crystal	space group	case	theory	remark	result
monoclinic HfO2	P21/c	interstitial Cu, net spin 1 μB at charge +2 and 0 μB at charge +1	HSE06 + one-dimensional multiphonon theory	one vibration describes it poorly; other routes probably dominate; depends on where the coupling is taken; such values missed their lab check badly, and real capture can be far faster	direct MPE electron capture cross section at room temperature (initial charge +2) 5.6e-23 cm²; direct MPE electron capture cross section at 150 K (initial charge +2) 2.3e-23 cm²; direct MPE electron capture cross section at 450 K (initial charge +2) 2.9e-22 cm²; Cn (300 K, direct multiphonon capture, defect charge q = +2 before capture) 5.3e-16 cm³/s; activation energy of the electron capture cross-section near 300 K, charge state +2 0.07 eV
wurtzite GaN	P63mc	interstitial Mo, net spin 0 μB at charge +4 and 1 μB at charge +3, in a metastable form at charge +3	r2SCAN + one-dimensional multiphonon theory with HSE06 coupling	a lower electronic state was found; from an extrapolated curve; other routes probably dominate; such values missed their lab check badly, and real capture can be far faster	direct MPE electron capture cross section at room temperature (initial charge +4) 1.2e-17 cm²